Simulation summary

At the PBEsol level, ScAg3As2O8 [C2/m] (+3% uniaxial strain along [010], other dimensions held) (remark: without LO-TO splitting) shows a top zone-centre optical mode of 805 cm-1.

At the PBEsol level, Ba6ZrSe5S3 [Fmm2] shows a lowest optical phonon frequency at Γ (imaginary shown as negative) of 37.87 cm-1, an average high-frequency dielectric constant of 5.351 and a zero-frequency electronic refractive index (directional average) of 2.313.

At the GW (G0W0 from r²SCAN) level, Be2Cd2ZnHgS6 [Cm] (+1.5% shear strain between [100] and [010]) shows a computed minimum direct band gap of 2.507 eV.

According to PBEsol, MgYPdAg [F-43m] has a bulk modulus B0 of 86 GPa.